| Crystal | Case | Functional | Average outward movement of the atoms coordinating the defect site [angstrom] | Maximum host-atom displacement Δr_max [angstrom] |
|---|---|---|---|---|
| ruthenium | neutral vacancy (VRu), supercell size: 36 atoms | PBE | -0.002 | 0.027 |
| MnP-type cobalt arsenide | neutral Co-on-As antisite (CoAs), supercell size: 32 atoms | PBE | 0.058 | 0.140 |